DFT results

Calculations on Nb on Al's site in InAl3P4 (P-43m) (an ordered alloy) with DD-RSH-CAM yield a distance from the Nb atom to its nearest neighbour, P (charge +2) of 2.40 Å, a displacement of the Nb atom from the lattice site (charge +2) of 0.02 Å, a distance from the Nb atom to its nearest neighbour, P (charge +1) of 2.42 Å, a displacement of the Nb atom from the lattice site (charge +1) of 0.02 Å, a distance from the Nb atom to its nearest neighbour, P (charge 0) of 2.46 Å and a displacement of the Nb atom from the lattice site (charge 0) of 0.01 Å.